According to r²SCAN, montebrasite (LiAl(PO4)(OH)) has a formation enthalpy of -2.56 eV atom⁻¹. According to r2SCAN+U, RuMoCl6 [R3] has a formation enthalpy of -1.01 eV atom⁻¹. According to GGA-PBEsol, La2CuAuSe4 [P2/c] has a formation enthalpy of -1.31 eV atom⁻¹. At the r²SCAN level, YReIr [Imma] (NM calculation) shows a formation enthalpy of -0.55 eV atom⁻¹. According to PBE0, Li2Mg(CO3)2 [C2] has a formation enthalpy of -1.99 eV atom⁻¹. According to r²SCAN, Ni3In2 [Pnma] has a formation enthalpy of -0.14 eV atom⁻¹. At the r²SCAN level, MnVO2 [R-3m] shows a formation enthalpy of -2.06 eV atom⁻¹. At the r2SCAN+rVV10 level, OsOF3 [I4/m] shows a formation enthalpy of -1.72 eV atom⁻¹. At the r²SCAN level, ZnPt3O4 [Cmmm] (NM calculation) shows a formation enthalpy of -0.70 eV atom⁻¹. According to r²SCAN, BaSn4Te5 [R-3m] has a formation enthalpy of -0.59 eV atom⁻¹. At the r²SCAN level, LiCuAuSn [P-3m1] shows a formation enthalpy of -0.27 eV atom⁻¹. According to r2SCAN+U, NaTiF4 [P21/c] has a formation enthalpy of -3.50 eV atom⁻¹. According to r²SCAN, VOF (vanadium(III) oxyfluoride) [Pca21] has a formation enthalpy of -2.95 eV atom⁻¹. According to r²SCAN, ThNbAsH [P4/nmm] has a formation enthalpy of -0.82 eV atom⁻¹. At the r2SCAN+rVV10 level, PbF2 (lead difluoride) [I-42m] shows a formation enthalpy of -2.57 eV atom⁻¹. Experiment gives PbF2 (phase not stated) a formation enthalpy of -664 kJ/mol (298 K). At the r2SCAN+rVV10 level, LaCuSiSe4 [I-4] shows a formation enthalpy of -1.09 eV atom⁻¹. According to GGA-PBE, cubic double perovskite Cs2NaBiF6 has a formation enthalpy of -2.66 eV atom⁻¹. According to r²SCAN, Li3Fe4S7 [R3] has a formation enthalpy of -0.85 eV atom⁻¹. At the r2SCAN+U level, Na2MnScO3F [P4/nmm] shows a formation enthalpy of -2.73 eV atom⁻¹. At the r2SCAN+rVV10 level, LiCr(CN2)2 [C2/c] shows a formation enthalpy of -0.49 eV atom⁻¹. According to r²SCAN, Y3Pt5Al6 [Immm] has a formation enthalpy of -1.08 eV atom⁻¹. At the r²SCAN level, CeZr2O6 [P42/nmc] shows a formation enthalpy of -3.66 eV atom⁻¹. At the rev-vdW-DF2 level, KAsSeS [Cm] shows a formation enthalpy of -0.65 eV atom⁻¹. According to HSEsol, KAu3S2 [R-3m] has a formation enthalpy of -0.43 eV atom⁻¹.